DFT results

Compound & Symmetry & Theory & Phonon-limited resistivity at 300 K along the best direction in r2SCAN, with any correction for spin-orbit coupling [μΩ cm] \\
\hline
tetragonal CaScPd$_{2}$ & P4/mmm & DFT-r2SCAN & 8.87 \\